Calculated properties

We ran HSE06 ΔSCF on r2SCAN+rVV10 geometries on a surface Ga atom (bonded to 5 O; 4.4 Å below the adsorbate-free surface's top heavy atom) beside reacted SiMe3Cl (split into C3H9Si (on O) and Cl (on In)) on amorphous InGaZnO4 with 6.9 OH per nm² (coverage 0.86 per nm²) (remark: its lab check passed, but had no case like this; one small patch, and a learned potential made the glass; the surface is metastable, as it has a lower form; its calibration, in a metal, may not carry over; other products may be lower) and found that its Ga 2p3/2 core-level binding energy (CLBE, from the surface's pre-adsorption vacuum level, aligned to one measured peak) is 1122.20 eV.

We ran ωB97X-D3(BJ) on gaseous SiCl2(OSiH3) (name: dichloro(siloxo)silicon) and found that its Hirshfeld charge on the central silicon is 0.37 e, its least positive Hirshfeld charge at a single Cl center is -0.11 e, its most positive chlorine Hirshfeld atomic charge is -0.10 e, its Hirshfeld charge on the siloxo ligand is -0.15 e, its Hirshfeld spin population on the central Si atom is 0.69 and its minimum Hirshfeld atomic spin population ρs(Cl) is 0.11.

We ran HSE06 on r2SCAN geometries on an O atom (neighbours Ga at 1.82 Å (which has 4 O), Zn at 2.07 Å (5 O), In at 2.10 Å (6 O); 2.65 Å from the defect) at interstitial H (charge -1; as H on metal; nearest metals In at 1.7 Å, In at 2.1 Å, In at 3.1 Å, Ga at 3.2 Å and Ga at 3.4 Å) in amorphous InGaZnO_x (In/Ga/Zn molar ratio 4/1/1) (remark: such values missed their lab check; a learned potential made the glass; usually not the lowest form at this charge) and found that its ¹⁷O NMR quadrupolar coupling parameter C_Q is 6.31 MHz and its asymmetry ηQ of the quadrupole coupling tensor is 0.21.

We ran r2SCAN+rVV10//rev-vdW-DF2 on Ru(Me-amd) adsorbed on Ru/Si-terminated CsCl-type RuSi(110) (Me-amd: N,N'-dimethylacetamidinate) (remark: the same calculation in rev-vdW-DF2 missed its lab check) and found that its formation energy w.r.t. Ru(s) + CH4(g) + NH3(g) + H2(g) is 5.16 eV.

When SiH2Cl2 adsorbed on amorphous Si3N4 with 4.3 NH2 and 4.3 NH per nm² (coverage 0.86 per nm², intact) is calculated with ωB97M-V//r2SCAN+rVV10 (remark: not checked against measurements; one small patch, and a learned potential made the glass; the surface is metastable, as it has a lower form), the adsorption energy (negative if bound) is -0.95 eV.

When calcium and tungsten co-doped tetragonal-phase Hf0.5Zr0.5O2 (P42/nmc), at 6.25% and 6.25% of cation sites, respectively (stress-free, Hf14Zr14Ca2W2O64 SQS supercell, one configuration) is calculated with r2SCAN+rVV10 (remark: the tetragonal cell is distorted, and is tetragonal only on average), the average Z*_Born(Ca) is 2.53 e, the average Z*_Born(Hf) is 5.32 e, the average Z*_Born(Zr) is 5.42 e, the average Z*_Born(W) is 6.69 e and the average Z*_Born(O) is -2.64 e.

When GaN, layered hexagonal, buckling suppressed by constraint, La dopant on 8.33% of cation sites (epitaxially strained to the (0001) plane of the wurtzite phase at +3% biaxial strain, single Ga44La4N48 SQS) is calculated with r2SCAN+rVV10, the V/N_cation is 23.79 Å³, the c-to-a ratio is 1.467 and the σ∥ (mean in-plane stress, tensile positive) is -3.0 GPa.

When a Ga atom (bonded to 5 O; 3.16 Å from the defect) at an O vacancy holding one H (charge -1; as H on metal; the missing O was bonded to 3 Ga; nearest metals Ga at 1.6 Å, Ga at 1.6 Å, Ga at 2.1 Å, Ga at 3.3 Å and Ga at 3.4 Å) in amorphous Ga2O3 is calculated with HSE06 on r2SCAN geometries (remark: such values missed their lab check; a learned potential made the glass; metals trap two of the electrons, and in HSE06 such forms are almost never as stable as charge +1), the ⁷¹Ga quadrupolar coupling constant C_Q is 20.6 MHz.

We ran r2SCAN+rVV10 on atomic H adsorbed on bare Si(100), with buckled dimers (p(2×2)) (coverage 0.85 per nm²) and found that its deformation energy of the surface is 0.46 eV, its adsorbate-slab interaction energy, excluding deformation energies is -3.75 eV, its nonlocal dispersion contribution to the adsorption energy is -0.01 eV, its change in zero-point energy upon adsorption is 0.21 eV and its highest harmonic vibrational frequency of the adsorbate is 2128 cm^-1.

We ran r2SCAN-D4//ωB97X-D3(BJ) on the electron-impact fragmentation of GeFI2 gas into the cation GeI2⁺ and the atomic anion F⁻ (remark: not checked against measurements) and found that its thermochemical threshold at 0 K is 9.12 eV.

We ran DFT-r2SCAN on ZrO2:Ti (Pca2₁, Ti on 3.12% of cation sites) (unstressed, one Zr31TiO64 SQS, uniform polarization inversion, polar → tetragonal → reversed polar) (remark: the same calculation in r2SCAN+rVV10 missed its lab check; real films switch at far lower fields) and found that its intrinsic Ec from the steepest slope of the path (forward) is 9.6 MV/cm and its intrinsic switching field from the maximum slope of the energy path, backward is 9.5 MV/cm.

When an O atom (neighbours Ga at 1.83 Å (which has 4 O), In at 2.10 Å (6 O), In at 2.14 Å (5 O)) in amorphous InGaZnO_x (In/Ga/Zn molar ratio 1/2/1) (pristine, quenched model 4) is calculated with LAK ΔSCF on r2SCAN geometries (remark: not checked against measurements; a learned potential made the glass), the O 1s chemical shift in binding energy, referenced to the average of all O sites in the defect-free film is -0.04 eV.

When the product complex for the gas-phase silylation reaction HfF4 + Si2H6 → Hf(SiH3)F3 + SiH3F (calculated as a singlet) is calculated with ωB97X-D3(BJ), the entropy with respect to the infinitely separated reactants (298 K, 1 bar) is -119.7 J/(mol K) and the sum of Hirshfeld atomic charges Σq over the fragment from reactant 1 is -0.13 e.

When interstitial Si in 4H-SiC in P63mc (4H polytype, charge 0, Cs symmetry) is calculated with HSE06 at r2SCAN's lattice (remark: further local modes may be missing), the d_min(Si–C) at the defect is 1.770 angstrom.

When a Ga atom (bonded to 4 O; 2.60 Å from the defect) at interstitial H (charge -1; as a hydroxyl; nearest metals Ga at 2.3 Å, Zn at 2.5 Å, Ga at 2.6 Å, In at 2.8 Å and In at 2.8 Å) in amorphous InGaZnO_x (In/Ga/Zn molar ratio 3/2/1) is calculated with HSE06 on r2SCAN geometries (remark: such values missed their lab check; a learned potential made the glass; metals trap two of the electrons, and in HSE06 such forms are almost never as stable as charge +1; includes a lasting rearrangement of the glass), the ⁷¹Ga quadrupolar coupling constant C_Q is -21.4 MHz.

We ran RPBE//rev-vdW-DF2 on the reaction Mo(NH)I2* + H* → Mo(NH)I* + HI* on Mo/N-terminated β-Mo2N(001) (remark: the program warned about an electronic state; only an estimate, as no saddle converged) and found that its activation energy Ea (reference: reactants adsorbed separately) is 2.30 eV.

When a Zn atom (bonded to 4 O at 1.91 to 2.09 Å) in amorphous In-Ga-Zn oxide (In:Ga:Zn = 4:2:3) (defect-free, quenched sample 6) is calculated with DFT-r2SCAN (remark: such values missed their lab check; a learned potential made the glass), the ⁶⁷Zn quadrupole coupling C_Q (eQV_zz/h) is -22.7 MHz and the asymmetry ηQ of the quadrupole coupling tensor is 0.70.

We ran r2SCAN+rVV10 on Pbcn-phase Hf0.5Zr0.5O2 with Bi substituting 12.5% of the cations, compensated by O vacancies at 3.12% of O sites (stress-free, Hf14Zr14Bi4O62 SQS supercell, one configuration) (remark: not checked against measurements) and found that its smallest of the three pseudocubic lattice parameters is 5.020 angstrom, its intermediate edge length of the pseudocubic cell is 5.221 angstrom and its length of the longest pseudocubic cell edge is 5.654 angstrom.

We ran transition-state theory on optB88-vdW//r2SCAN+rVV10 on HfI4 adsorbed on a full inhibitor layer of bis(dimethylamino)dimethylsilane (bound by SiMe2(NMe2)2 → SiC4H12N* + C2H6N*; 1.3 per nm²), less one molecule per cell, on bare W(110) (1.48 nm² cell, gas at 10 Pa) (remark: not checked against measurements; with estimated vibrations) and found that its log10(equilibrium coverage) of the molecularly adsorbed species at 250 °C, as a fraction of sites and with reactions neglected is 0.0.

We ran r2SCAN on r2SCAN+rVV10 geometries on an unsupported 6-cation-layer (001) slab cleaved from ferroelectric o-Hf0.5Zr0.5O2 (Pca21) (polar axis c, Hf and Zr in alternate planes, 1×2 cell, with 2 × (OH⁻ added on the positive face and H⁺ added on the negative face), doped with 1 La for Hf and 1 interstitial H per 53 Å² cell, dopants in the outermost cation layer at the polarization's positive face) (remark: not checked against measurements) and found that its E_sol vs. La2O3 (hexagonal, consumed), H2O (consumed) and HfO2 (monoclinic, released) is -1.872 eV per La.

When the aqueous oxidation of the Si-C bond of Si(OSiH3)3-CH3 (a cluster model of a low-k organosilicate) by peracetic acid (extra explicit H2O: 3, etchant: 1 mol/L, reaction type: multistep oxidation) is calculated with B3LYP-D4/C-PCM (remark: this method missed its lab check), the free energy rise between the two structures that determine the ωB97M-V barrier (25 °C) is 146.6 kJ mol⁻¹.

We ran vdW-DF2 on O3 on clean Ti(0001) (coverage 0.84 per nm², reacted: split into 3 × O (on Ti), 2 O-O bonds opened) (remark: the same calculation in r2SCAN+rVV10 missed its lab check) and found that its ΔE_ads, reactive, from the gas phase (exothermic < 0) is -19.37 eV.

We ran DFT-r2SCAN on a C dopant on a S site (CS) in 2H-molybdenum disulfide in P6_3/mmc, hexagonal (2H polytype, at the measured lattice, charge 0, atom: S with 3 Mo at 2.44 Å and 1 C at 2.54 Å, 2.5 Å from the defect) and found that its ground-state q_Bader(S) is -0.57 e and its Δq_Bader(S) relative to the pristine bulk is 0.06 e.

We ran r2SCAN+rVV10 on an unsupported (101) nanosheet comprising 3 cationic layers of m-HfO2 (P21/c) (uncovered surfaces) (remark: not checked against measurements; the film left that phase as it relaxed, and what it became depends on the search) and found that its surface excess energy per unit area relative to the parent crystal, averaged over both sides is 1.817 J/m2, its relative energy with the bulk monoclinic (P21/c) phase set to zero is 1543.9 meV per cation and its magnitude of the vacuum potential step across the slab is 0.00 eV.

When an adlayer of tmeda on Co/Si-terminated CoSi2(110) (1.62 nm² cell, tmeda: tetramethylethylenediamine) is calculated with rev-vdW-DF2, the Φ(θ = 2.5 nm⁻²) is 3.13 eV and the average QTAIM (Bader) charge per adsorbate at 2.5 nm⁻² is 0.01 e.

When an isolated pair of neutral Mo and Ru atoms (lowest electronic state found, relative to the separate atoms) is calculated with scalar-relativistic r2SCAN (remark: not checked against measurements), the pair potential V(r) at r = 0.3 Å is 10916.3 eV, the pair potential V(r) at r = 0.35 Å is 7467.5 eV, the pair potential V(r) at r = 0.4 Å is 5237.3 eV, the pair potential V(r) at r = 0.45 Å is 3679.3 eV, the pair potential V(r) at r = 0.5 Å is 2667.8 eV and the pair potential V(r) at r = 0.6 Å is 1512.8 eV.

When the etch step (*O)3SiF + FNO(g) → (*O)2SiF2 + *ONO (FNO breaking the Si-O back bond) on OH-terminated α-cristobalite SiO2(101) (4.9 single silanols/nm²) (surface unit cell of 1.63 nm²) is calculated with ωB97M-V//r2SCAN+rVV10 with a CCSD(T) cluster correction (remark: r2SCAN+rVV10 missed its lab check on barriers; a lower path may exist), the energy barrier from the adsorbed state is 0.96 eV, the saddle-point energy relative to the separated reactants is 0.48 eV, the barrier height for the reverse reaction is 0.27 eV and the overall activation energy, taken as the largest climb from any state to a later one is 0.96 eV.

When the reaction Si-C + HF → Si-F + H-C of one molecule with one Si-C bond in amorphous silicon oxycarbide with 9% C and no H (modelled as Si42C10O64) (at one 1.89 Å bond picked as typical, with the attacked Si bonded to 2 O and 2 C, and the leaving C to 4 Si at angles of 84°, 103° and 112° to the bond) is calculated with r2SCAN on r2SCAN+rVV10 geometries (remark: the same calculation in r2SCAN+rVV10 missed its lab check on reaction energies; the glass is a bond-switching model), the energy change on reaction, starting from the free gas and the gas-free glass (negative when favoured) is -0.31 eV.

When zinc blende GaN with Y on 50% of the cation sites (stress-free, one quasi-random Ga24Y24N48 cell) is calculated with HSE06 on r2SCAN+rVV10 geometries (remark: not checked against measurements), the ΔE relative to wurtzite is 138.6 meV per formula unit.

When the aqueous conversion of [Fe(C2H6O7P2)(OH)(H2O)3] (octahedral, sextet, ligand bound by 2 phosphoryl O, protonated at alcohol O and phosphoryl O ×2) to [Fe(C2H5O7P2)(H2O)4] (octahedral, sextet, ligand bound by 2 phosphoryl O, protonated at alcohol O and phosphoryl O) (balanced by liquid water; ligand, in any protonation state: 1-hydroxyethane-1,1-diphosphonate) is calculated with r2SCAN-D4/SMD//B3LYP-D4 with no outer waters (remark: not checked against measurements), the ΔG° at 25 °C is 8.0 kJ mol⁻¹.

We ran r2SCAN+rVV10 on MoCl5 adsorbed on bare amorphous Al2O3 substrate (1.11 nm² surface unit cell) (remark: one patch of a glass that a learned potential made; the adsorbed molecule has a nearly broken bond) and found that its nearest-neighbor distance from the molecule's Mo to surface O is 1.90 angstrom, its nearest-neighbor distance from the molecule's Cl to surface Al is 2.19 angstrom, its maximum Mo-Cl bond elongation upon adsorption is 23 % and its total Bader charge of the adsorbed molecule is -0.39 e.

When neutral aqueous hydrolysis of GeCl3–OGeH3 (a cluster mimicking GeO2) at the Ge–O bond (3 additional explicit water molecules, pure water, associative mechanism) is calculated with PBE0-D3(BJ)/SMD//B3LYP-D4 (remark: this method missed its lab check; the vibrations don't confirm a saddle), the overall free-energy barrier ΔG‡ (25 °C, largest climb from the reactants or any earlier minimum) is 42.0 kJ mol⁻¹ and the log10 of the pseudo-first-order Eyring rate constant per bond in s⁻¹ at 25 °C in pure water is 5.4.